First-principles data

crystal; symmetry; functional; result
Ga5Rh6Ni; Immm; r2SCAN; "Ni 3d partial density of states at the Fermi level per eV per Ni atom 0.80; Rh 4d partial density of states at the Fermi level per eV per Rh atom 0.30; Ga 4s partial density of states at the Fermi level per eV per Ga atom 0.009; Ga 4p partial density of states at the Fermi level per eV per Ga atom 0.065"
PdNiSrAs2; I4/mmm; r2SCAN; "CIE 1976 lightness 74; CIELAB red-green coordinate a* 5; CIELAB yellow-blue coordinate b* 4; chroma C* 6"